DFT-PBE gives Li substituting for Zn in ZnSiPAs (R3m) (1 in 7) a D(E) averaged from about 0.4 eV below to about 0.4 eV above E_F of 0.269 states/eV per atom.